DFT results

Q: What does HSE06-D3(BJ)//r2SCAN+rVV10 with a ωB97M-V cluster correction give for the reaction Si-H* + AlH3(NMe3) → Si-AlH2(NMe3)* + H2 (ligand exchange on a hydrogen-ended surface) on Si(100)-(2×1), with one H on each dimer atom (1.18 nm² cell) (remark: not checked against measurements)?
A: The activation barrier (from the adsorbed state) is 1.50 eV, the transition-state energy (relative to the separated reactants) is 0.98 eV and the reverse barrier (from the adsorbed products) is 1.44 eV.

Q: What does RPBE//r2SCAN+rVV10 give for the etch step (*Ge)(*GeH)Ge(OH)2 + HF(g) → (*Ge)GeF(OH)2 + *GeH2 (HF breaking the Ge-Ge chain bond; once the site has reacted with 1 H2O) on Ge(110), with one H on each top Ge atom (1.36 nm² cell) (remark: r2SCAN+rVV10 missed its lab check on barriers; a higher saddle may lie on the way)?
A: The activation barrier (from the adsorbed state) is 1.82 eV, the transition-state energy (relative to the separated reactants) is 1.52 eV and the reverse barrier is 0.73 eV.